Computed values

At the r2SCAN+rVV10 level, the barium lanthanum selenide Ba₂LaSe₃ [P3̄m1] shows a formation energy of -2.33 eV per atom.

At the r2SCAN+rVV10 level, the silver tin selenide Ag₃SnSe₄ [I4̄2m] shows a formation energy of -0.19 eV per atom.

According to r2SCAN, TaCoNiRu [Pmmm] has a formation energy of -0.25 eV per atom.

At the r2SCAN+rVV10 level, the silver bismuth uranium sulfide Ag₂Bi₂US₆ [C2/m] shows a formation energy of -0.70 eV per atom.

At the r2SCAN level, HfNbSi2P2 [P4mm] shows a formation energy of -0.77 eV per atom.

At the r2SCAN level, ScNb6Sn6 [P6/mmm] shows a formation energy of -0.30 eV per atom.

According to r2SCAN, the gold iridium sulfide AuIrS₄ [P2/m] has a formation energy of -0.33 eV per atom.

At the r2SCAN+U+rVV10 level, the thallium manganese uranium chloride Tl₂MnUCl₈ [P2/m] shows a formation energy of -1.62 eV per atom.

According to r2SCAN, the chromium carbide Cr₅C₂ [C2/c] has a formation energy of 0.09 eV per atom.

According to r2SCAN+U, K2Tl3PuO6 [C2/m] has a formation energy of -1.71 eV per atom.

At the r2SCAN level, the Sr-Ga compound Sr₅Ga₃ [I4/mcm] shows a formation energy of -0.38 eV per atom.

According to r2SCAN, the Nb-Au-Zn compound Nb₃AuZn [P2₁3] has a formation energy of -0.13 eV per atom.

According to r2SCAN, the lanthanum copper silicide LaCuSi [P6̄m2] has a formation energy of -0.66 eV per atom.

According to r2SCAN+rVV10, Rb2InBr3 [C2/c] has a formation energy of -1.54 eV per atom.

At the r2SCAN level, BaNiN [P4/mmm] shows a formation energy of -0.58 eV per atom.

At the r2SCAN+rVV10 level, La₆Al₂SiSe₁₄ [P3] shows a formation energy of -1.85 eV per atom.